Simulation summary

crystal, system, theory, minimum bond length from adsorbed-species fluorine to surface molybdenum [Å], longest Mo-F bond length in the adsorbate [Å]
MoF6 adsorbed on the Mo(110) surface precovered with 5.3 × 10^14 H atoms/cm², in-plane cell area 1.12 nm², rev-vdW-DF2, 2.08, 2.16